Compound  Symmetry  Functional  Cell volume per atom [A^3/atom]
RbIF  I4/mmm  DFT-PBEsol  29.7
Al6Sr  P4/mmm  DFT-PBEsol  21.6
AlCoVTi  F-43m  MACE-MPA-0+D3(BJ) (machine-learned potential)  12.8
ordered ZnSi0.5Ge0.5P2  I-4  DFT (LDA)  18.7
ordered Mg2Hf0.75Zr0.25Pb  I4/mmm  DFT (r2SCAN)  21.8
Rh4Co  I4/m  DFT-PBEsol  13.0
Y4CBiSb  Cmcm  DFT-PBEsol  25.3
ordered Mg0.25Cd0.5Zn0.25Te  P-42m  DFT-PBEsol  32.4